First-principles data

A 2D sheet of ReS5SeTa2 (space group Cm) (1 layer) was studied in rVV10, where its formation energy equals -0.88 eV/atom. Within HSE12s, the Cu2GeS2Se2Zn(010) surface (space group Pmn21) (13.2 Å film) is found to have an electron affinity of 3.83 eV. Within DFT-LDA, CoMg2Zn3 (space group R-3m) is found to have a density of states within about 0.4 eV of the Fermi level of 0.463 states/eV per atom. Within r²SCAN, Bi(Ge) in GeSc2Se4 (space group I41/amd) (1 in 4) is found to have a lattice constant a of 8.050 Å, a lattice constant c of 11.36 Å, a mean distance from the doped site to its 4 nearest neighbours of 2.791 Å and a change in volume per atom of 1.918 %. Within r²SCAN, Pt substituting for Pd (5-fold site) in Sr2Pd3AlSi4 (space group C222) (1 in 9) is found to have a substitution energy of -0.77 eV. Within PBEsol+DMFT, RuSiZr (space group P21/m) is found to have a largest lasting moment of a d shell in the paramagnet of 0.083 μB, a largest instantaneous moment of a d shell of 1.458 μB and a mass enhancement of the quasiparticles of 1.080. Within GGA-PBEsol, Re(Si) in Nb3Si2 (space group P4/mbm) (1 in 12) is found to have a substitution energy of 2.59 eV. A 2D sheet of GaInSTe (space group R3m) (3 layers) was studied in rVV10 (remark: doubtful: the gap is so narrow that the bands may be inverted), where its electron effective mass equals 0.15 m_e. Within GGA-PBEsol, neutral Sb(Bi) in Bi2Pd6SbSr3 (space group P-3m1) (36-atom cell, from the pure elements) is found to have a formation energy of -0.26 eV. Within r²SCAN, neutral Nb(Co) (next to 6 Co, 2 Nb, 2 Ni and 2 Ta) in Co5NbNiTa (space group P4/mmm) (32-atom cell, from the pure elements) (remark: doubtful: the cells may be in different spin or electronic states, so their differences needn't come from the stated change) is found to have a formation energy of 0.75 eV. Cu(Al) (site 2 of 2) in Al4O7Sr (space group C2/c) (1 in 16) was studied in LDA+U, where its net spin moment of the cell equals 2 μB and its largest spin moment on one atom equals 0.899 μB. MgZn3STe3 (space group Amm2) was studied in r²SCAN, where its volume equals 27.3 Å³/atom. Be(Pb) (site 2 of 2) in O4Pb3 (space group Pbam) (1 in 12) was studied in vdW-DF3-opt1, where its substitution energy equals -1.68 eV. Within rVV10, P(S) (site 5 of 7) in S7Ta2TeW2 (space group P3m1) (1 in 21) is found to have a density of states within about 0.4 eV of the Fermi level of 0.378 states/eV per atom. Within HSEsol, B3CSc4Ta2 (space group P1) is found to have a volume of 15.5 Å³/atom. SrCu3O4 (space group P4/mmm) was studied in HSE12s, where its largest spin moment on one atom equals 0.817 μB.